With MACE-MPA-0 (machine-learned potential), we obtain for KUCuTe3 (Cmcm) a bulk modulus K of 22 GPa.

With HSE06, we obtain for Cu₃In₂Sn₃ (R3̄m) (remark: doubtful: it relaxed to a cell whose proportions differ from the given one's by over 8%) a bulk modulus K of 62 GPa.

With r²SCAN, we obtain for Mg₄LaGa₃ (P4/mmm) a bulk modulus K of 54 GPa.

With MACE-MPA-0 (machine-learned potential), we obtain for RbCs5As2 (P3m1) a bulk modulus K of 10 GPa.

With PBEsol, we obtain for BaSrTaNbO6 (F-43m) a bulk modulus K of 192 GPa.

With MACE-MPA-0 (machine-learned potential), we obtain for W6PtCu (P4/mmm) a bulk modulus K of 276 GPa.

With MACE-MPA-0 (machine-learned potential), we obtain for Cs₂NaTa₃O₉ (P3̄m1) a bulk modulus K of 174 GPa.

With r²SCAN, we obtain for Hg₄ZnSeTe₄ (Cm) a bulk modulus K of 43 GPa.

With MACE-MPA-0 (machine-learned potential), we obtain for CoPtF₆ (P3̄1c) a bulk modulus K of 47 GPa.

With PET-MAD-S 1.6 (machine-learned potential), we obtain for CuGeSiP₃ (Cc) a bulk modulus K of 82 GPa.

Calculations on Sc₃AuGa₃Ge₂ (P6̄2m) (at the lattice parameters of Sc₃NiGa₃Ge₂) with r²SCAN yield a bulk modulus K of 128 GPa.

Calculations on Cs₂ScAlF₄Cl₄ (I4/mmm) with PET-MAD-S 1.6 (machine-learned potential) yield a bulk modulus K of 49 GPa.

With PBEsol, we obtain for VMnCoPd (Pmmm) (remark: doubtful) a bulk modulus K of 172 GPa.

Calculations on Co₂WGe₃ (P4̄m2) (at the lattice parameters of Co₂WSi₃) with MACE-MPA-0 (machine-learned potential) yield a bulk modulus K of 272 GPa.

With r²SCAN, we obtain for Ti2PtNiGe2 (R3m) a bulk modulus K of 162 GPa.

Calculations on Sc₃InO (Pm3̄m) with SevenNet-0 (machine-learned potential) yield a bulk modulus K of 96 GPa.